DFT results

According to r2SCAN, As substituting for Ge (site 2 of 2) in V12SnGe3 (Pmmm) (1 in 6) has a cell length a of 4.769 Å, a unit cell dimension b of 4.803 Å, a unit-cell edge length c of 9.559 Å, a mean distance between the dopant and its 12 nearest neighbours of 2.653 Å and a volumetric strain based on volume per atom of -0.216 %.